Simulation summary

Compound & Theory & Remark & log10 of the desorption rate constant in s⁻¹ at 200 °C & log10 of the desorption rate constant in s⁻¹ at 300 °C & log10 of the desorption rate constant in s⁻¹ at 400 °C \\
\hline
MoF$_5$(ads) on β-Mo$_2$N(001) (Mo/N-term.) & detailed balance with unit sticking on RPBE//rev-vdW-DF2 & the same calculation in rev-vdW-DF2 missed its lab check on binding energies & -21.5 & -14.4 & -9.4 \\